Computed values

r2SCAN+rVV10, with independent particles run on glaserite-type Tl2MoO4 in P-3m1, gap: own, wavelength: 2000, pitch: 900, height: 1000 finished: index of refraction of the film at 2000 nm = 2.27, extinction coefficient k of the film at 2000 nm = 0.00